First-principles data

* CsNiCrF₆ (Imma, #74): r2SCAN+U ρ 4.34 g/cc, E_hull (compound itself excluded from the hull) -28 meV atom⁻¹
* LiAlTe3 (Cc): r2SCAN+rVV10 ρ 4.25 g/cc, E_hull (compound itself excluded from the hull) 124 meV atom⁻¹, cohesive energy of the solid 3.11 eV atom⁻¹
* CaCuAs (P63/mmc): DFT-PBE average volume per atom 20.3 Å³/atom
* MnNiP (Pnma, #62): r2SCAN+rVV10 ρ 6.80 g/cc, E_hull (compound itself excluded from the hull) -66 meV atom⁻¹, cohesive energy of the solid 4.63 eV atom⁻¹, N(EF) 0.42 per eV per atom
* KPaCl₆ (F-43m, #216): r2SCAN+rVV10 ΔHf -2.22 eV atom⁻¹
* Li₄MnGaSb₃ (Pmmn, #59): r2SCAN+rVV10 maximum local magnetic moment 4.20 Bohr magnetons, saturation magnetization 0.00 T, energy gain of the FM state over the most stable alternative spin configuration -319 meV per magnetic atom
* NiMoN2 (P63/mmc): DFT-r2SCAN ΔHf -0.32 eV atom⁻¹
* SrOs₂Ge₂ (I4/mmm, #139): DFT-r2SCAN net magnetic moment μ 0.00 μB/atom
* MnReI₆ (P-62m, #189): r2SCAN+U+rVV10 ΔHf -0.30 eV atom⁻¹
* BaIn₂Te₄ (I422, #97): HSEsol ΔHf -0.92 eV atom⁻¹
* CsFeO₂ (Ima2, #46): r2SCAN+U E_hull (compound itself excluded from the hull) -107 meV atom⁻¹
* Sc₃Pt₃Al₂Si (P-62m, #189): DFT-r2SCAN net magnetic moment μ 0.00 μB/atom
* Rb2CdSiTe4 (I-42m): r2SCAN+rVV10 theoretical band gap Eg 1.44 eV
* CsPdThCl₇ (Pm, #6), start: HSE06: G₀W₀@HSE06 minimum direct energy gap Eg from HSE06-based G₀W₀ 4.38 eV, minimum direct gap minus fundamental gap (G0W0 on HSE06) 0.07 eV
* Rb2TcOF4 (Cmc21): DFT-r2SCAN average volume per atom 20.1 Å³/atom
* Th₇Ni₃As₁₄ (Imm2, #44), compare: mixture: PBE against the same mixture ΔE_PBE vs. competing-phase mixture 22 meV atom⁻¹